Sr2TiSnO6 (Fm-3m, #225) (+3% uniaxial strain along [110]) was studied in PBEsol, where its average volume per atom equals 12.8 Å^3/atom. Within MACE-MPA-0 (machine-learned potential), AlCo3 (P-6m2) is found to have an average volume per atom of 11.7 Å^3/atom.